Calculations on Al-site Zn (Zn_Al) in AlPdPt (Pnma) (1 in every 8 substituted) with DFT (PBEsol) yield a substitutional energy of 1.21 eV.

With OFR2, we obtain for Sn-site Bi (Bi_Sn) (site 1 of 3) in Sn₄AgIr₃Ba₂ (C222) (1 in every 12 substituted) (remark: doubtful: it includes the strain energy of another functional's geometry) a substitutional energy of 0.47 eV.

Calculations on Ga-site Al (Al_Ga) in GaY₂Te (C2/c) (1 in every 10 substituted) with DFT-LDA (remark: doubtful: it includes the strain energy of another functional's geometry) yield a substitutional energy of 0.50 eV.

With HSE06 hybrid DFT, we obtain for Se-site Bi (Bi_Se) in CuGePSe (R3m) (1 in every 13 substituted) (remark: doubtful: it includes the strain energy of another functional's geometry) a substitutional energy of 2.57 eV.

With PET-OMat-S (machine-learned potential), we obtain for N-site C (C_N) in CrBa₃N₃ (P6₃/m) (1 in every 12 substituted) a substitutional energy of 2.44 eV.

Calculations on Zn-site Ni (Ni_Zn) (8-fold site) in SnZn₂Pd₄Ge (P4/mmm) (1 in every 8 substituted) with SOGGA (remark: doubtful: it includes the strain energy of another functional's geometry) yield a substitutional energy of 0.67 eV.

Calculations on Cd-site Al (Al_Cd) in CdNaK₂F₆ (I4/m) (1 in every 4 substituted) with DFT (PBEsol) yield a substitutional energy of -8.65 eV.

With r2SCAN+rVV10, we obtain for Cu-site Fe (Fe_Cu) in Cu₂SrO₂ (I4₁/amd) (1 in every 12 substituted) (remark: doubtful: it includes the strain energy of another functional's geometry) a substitutional energy of 0.31 eV.

Calculations on As substituting for Mg in MgO2 (Pa-3) (1 in 16) with rev-vdW-DF2 (remark: doubtful: it includes the strain energy of another functional's geometry) yield a substitutional energy of 6.59 eV.

With SCAN, we obtain for C-site B (B_C) (next to 3 Ta and 3 Zr) in TaZr₂C₂N (P3m1) (1 in every 8 substituted) (remark: doubtful: it includes the strain energy of another functional's geometry) a substitutional energy of 0.46 eV.

Calculations on Zn substituting for Ga in Sc6Ga2N (Fm-3m) (1 in 8) with r2SCAN+SOC yield a substitutional energy of 0.76 eV.

With r2SCAN+rVV10+SOC, we obtain for Ca-site Sr (Sr_Ca) in Sn₂Rh₃Ca (P6mm) (1 in every 6 substituted) a substitutional energy of 0.00 eV.